Calculated properties

crystal & system & theory & magnetic moment within the S's atomic spheres (at 72.79 fs) [μB] & magnetic moment within the S's atomic spheres (at 96.79 fs) [μB] & magnetic moment within the S's atomic spheres (at 129.79 fs) [μB] & magnetic moment within the S's atomic spheres (at 171.79 fs) [μB] \\
\hline
reconstructed clean monoclinic HfO$_{2}$(001) after replacing O with S at a density of 11.4 per nm² & recoil ejection of S from the surface, kick along the outward normal to the S atom, which has 6 S-Hf bonds to the surface and lies 1.84 Å below the highest atom, 1.06 nm² cell at 0 K, one trajectory after a recoil of 10.09 eV & r²SCAN molecular dynamics & 0.62 & 0.85 & 0.98 & 1.06 \\